DFT results

Task: estimate the HISS result for Si_Zn + H near the interface of amorphous Al2O3 on amorphous InGaZn4O7 (within non-crystalline InGaZn4O7, 2.6 Å from interface no. 1) (remark: one site in one model; shallow levels aren't counted; includes a wider rearrangement of the stack).
Answer: stable charge state at the VBM of amorphous InGaZn4O7 3 e and thermodynamically stable charge state for EF at the a-InGaZn4O7 CBM 1 e

Task: estimate the ωB97M-V//ωB97X-D3(BJ) result for the gas-phase dissociative electron attachment e⁻ + TiCl3(acac) → TiCl3⁻ + acac (acac: acetylacetonato) (remark: not checked against measurements; far from the other functionals).
Answer: reaction threshold energy from thermochemistry at 0 K 1.41 eV

Task: estimate the r2SCAN+rVV10 result for the ligand transfer F* + SiCl2(CH3)2 → Cl* + SiFCl(CH3)2, which hands Cl to a top Al atom (originally bonded to 4 F and 2 O) on glassy AlOF (1.39 nm² surface cell) (remark: one site of one small amorphous model; the starting site has a lower form).
Answer: bond length of the newly formed Cl–Al bond in the product state 2.60 Å

Task: estimate the DFT-r2SCAN result for an O atom (bonded to 4 In; 3.58 Å from the defect) at an O vacancy holding one H (charge -1; as H on metal; the missing O was bonded to 3 In; nearest metals In at 2.1 Å, In at 2.1 Å, In at 2.2 Å, Ga at 3.3 Å and In at 3.3 Å) in amorphous multicomponent oxide with In, Ga and Zn cations in a mole ratio of 2:1:2 (remark: not checked against measurements; a learned potential made the glass; metals trap two of the electrons, and in HSE06 such forms are almost never as stable as charge +1; without the cell's charged background, about 0.2 eV higher per unit of positive charge; with the core hole its sign may differ).
Answer: O 1s BE shift (initial state only) vs. mean O BE of the defect-free film -0.24 eV and ΔEB(O 1s, initial state) with respect to the same site in the defect-free cell -0.42 eV